DFT results

Q: What does HSE give for a (010) film of Mg5Rh6Bi (about 13 Å thick ({110} on the underlying cubic axes), with Zn for the outermost Mg)?
A: The computed band gap E_g is 0.0 eV.